First-principles data

When SiSTe (R-3m) (+1.5% equibiaxial strain in (0001)) is calculated with HSE06+D3(BJ), the lowest ω_opt(Γ) (< 0 if imaginary) is 31.57 1/cm.

We ran r2SCAN on TiV2MoSe6 (R3) (remark: doubtful) and found that its ρ is 5.855 g/cm^3, its mean NN distance is 2.557 angstrom, its length of lattice vector a is 6.366 angstrom, its lattice parameter c is 17.44 angstrom and its mean Se-site bond distance (CN = 4) is 2.571 angstrom.